DFT results

## wurtzite GaN alloyed with Mg and Zr at 16.7% and 16.7% of the cation sites, respectively, (0001) film at +2% biaxial strain, one quasi-random Ga32Mg8Zr8N48 cell
HSE06 on r2SCAN+rVV10 geometries results
remark: this method missed its lab check
theoretical band-gap energy (counting any defect levels): 2.8 eV